{"compound": "Ag₂CdSSnTe₃", "space_group": "Cm", "system": "-3% strain along [010], no Poisson relaxation", "method": "r²SCAN", "strain energy E_s [meV atom⁻¹]": 6.197, "uniaxial normal stress (compression negative) [GPa]": -2.131}
{"compound": "Sc₂Si", "space_group": "I4/mcm", "method": "MS0", "V/N [A^3/atom]": 20.7}